* Mo3ReS8 (Cm): PBE+D3(BJ) (remark: doubtful) near-Fermi-level density of states (DOS, window half-width ≈ 0.4 eV) 0.349 states/eV per atom
* VSi2 (P3112), neutral V vacancy, 27-atom cell: PBEsol near-Fermi-level density of states (DOS, window half-width ≈ 0.4 eV) 0.428 states/eV per atom